Calculations on the reaction O-H* + HfCpCl3 → O-Hf(C5H5)Cl2* + HCl (HfCpCl3 = trichloro(cyclopentadienyl)hafnium) at a full inhibitor layer of (dimethylamino)trimethylsilane (bound by SiMe3(NMe2) + H* → SiC3H9* + C2H7N; 2.8 per nm²) on amorphous SiO2 with 4.1 OH per 100 Å² of surface (at a gas pressure of 10 Pa, in a 1.45 nm² simulation cell) with transition-state theory on ωB97M-V//r²SCAN+rVV10 (remark: not checked against measurements; one patch of a glass that a learned potential made; the slab has a lower form; with estimated vibrations) yield a log10 of the net rate per site in s⁻¹ at 150 °C, for this reaction in the absence of competing ones of -18.3, a log10 of the net rate per site in s⁻¹ at 250 °C, for this reaction in the absence of competing ones of -15.3 and a log10 of the net rate per site in s⁻¹ at 350 °C, for this reaction in the absence of competing ones of -13.2.
Calculations on an O atom (neighbours Ga at 1.94 Å (which has 5 O), In at 2.01 Å (5 O), In at 2.06 Å (4 O); 3.83 Å from the defect) at interstitial H (charge -1; as H on metal; nearest metals In at 1.9 Å, In at 1.9 Å, In at 2.8 Å, In at 3.0 Å and In at 3.3 Å) in amorphous In-Ga oxide (In:Ga = 2:1) with LAK ΔSCF on r²SCAN geometries (remark: not checked against measurements; a learned potential made the glass; usually not the lowest form at this charge; includes a lasting rearrangement of the glass; without the cell's charged background, about 0.2 eV higher per unit of positive charge) yield a XPS chemical shift ΔEb of the O 1s level relative to its mean in the defect-free film of -0.35 eV.
With B3LYP-D4/C-PCM with no outer waters, we obtain for [WO2(C2O4)(OH)2]²⁻ in aqueous solution (distorted octahedral, singlet, ligand bound by 2 carboxyl O; ligand, in any protonation state: oxalate) a bond distance d(O–H) for the H with the most positive atomic charge of 0.969 Å, a ZPE of 154.1 kJ/mol and a ligancy of W of 6.
Calculations on the aqueous oxidation of the Si-Ge bond of Si(GeH3)(OH)2-GeH3 (a cluster model of SiGe) by H2O2 with NH3 (3 further explicit waters, etchant at 1 mol/L, its parts already together, multistep oxidation) with PBE0-D3(BJ)/SMD//B3LYP-D4 (remark: this method missed its lab check) yield a G(reactant complex) − G(separated reactants) at 25 °C of 9.4 kJ/mol, an activation free energy ΔG‡ from the isolated reactants to TS1 at 25 °C (H transfer with formation of the Si-O bond) of 40.6 kJ/mol, a G_rel of the intermediate (adduct, 25 °C, separated reactants as reference) of 27.3 kJ/mol, a Gibbs free energy change from the free reactants to the second transition state (Ge–O bond forms as the Si–Ge and O–O bonds break and hydrogen is transferred) at 25 °C of 36.2 kJ/mol and a relative Gibbs energy of the post-reaction complex (25 °C, separated reactants as zero) of -432.5 kJ/mol.
With LC-ωPBE-D3(BJ)/SMD//B3LYP-D4, we obtain for the aqueous cleavage of the Si-O bond of Si(OH)2-O in the ring Si(OH)2O(SiH2O)2 (a cluster model of strained SiO2) by acid hydrolysis with H3O⁺ (extra explicit waters: 3, etchant: 1 M, mechanism: associative) (remark: this method missed its lab check; the change with temperature is unreliable; probably too high, as the hydronium must stay beside the bond) a decadic logarithm of the Eyring–Polanyi rate per bond in s⁻¹ at 80 °C with etchant at 1 mol dm⁻³ of -2.9 and a decadic logarithm of the Eyring–Polanyi rate per bond in s⁻¹ at 160 °C with etchant at 1 mol dm⁻³ of -1.8.
Calculations on the gas-phase reaction PMe2 → PMe + Me with PBE0-D3(BJ) yield a bond dissociation energy at 298 K (as an enthalpy) of 284.6 kJ/mol and a ΔrS(298 K, 1 bar) of 145 J/(mol K).
Calculations on initially bare m-ZrO2(-111) after adsorption of 3.0 HBr/nm² (1.33 nm² surface cell) with r²SCAN+rVV10 (remark: a rebuilt layer, which a real surface needn't reach) yield a number of broken back bonds per cell of 2.
Calculations on an ordered monolayer of the carboxylic acid C3H6O2 (R-COOH → RCOO* + ½ H2, R = ethyl) on pristine (110) facet of W (areal density 4.04 nm⁻², 2-molecule supercell) with optB88-vdW on rev-vdW-DF2 geometries (remark: not checked against measurements) yield a per-molecule reaction energy ΔEr (from the uncoated surface and gaseous reactant, ΔEr < 0 favorable) of -2.39 eV.